bare amorphous Al2O3, surface Al atom (bonded to 4 O; 2.4 Å below the adsorbate-free surface's top heavy atom) beside reacted TiCl4 (split into Cl3Ti (on Al and O) and Cl (on Al)), coverage 0.90 per nm²
functional: r²SCAN ΔSCF on r²SCAN+rVV10 geometries
remark: its lab check passed, but had no case like this; one small patch, and a learned potential made the glass; other products may be lower
core-level Al 2p3/2 binding-energy shift (relative to the substrate's own line): 0.40 eV
initial-state part of the Al 2p3/2 shift (relative to the substrate's own line): 0.36 eV
final-state (screening) part of the Al 2p3/2 shift (relative to the substrate's own line): 0.04 eV